We ran GFN1-xTB (tight binding) on GeSi₃C₃Sn (P3m1) and found that its volume per atom is 14 Å³/atom.